Simulation summary

crystal; space group; case; theory; remark; result
LiYSe2; P4/mmm; on the lattice of LiYS2; LDA+SOC; -; mean density of states in a window of roughly ±0.2 eV centred on E_F 0.117 states/eV per atom
Ni2Au; I4/mmm; -; HSE06; doubtful: it relaxed to a cell whose proportions differ from the given one's by over 8%; theoretical VBM–CBM gap 0.0 eV
Sc3BiSbTe; C2/c; -; r2SCAN; -; average volume per atom 26 Å³/atom
Mg2ZrTi; P4mm; -; rev-vdW-DF2; -; average volume per atom 21 Å³/atom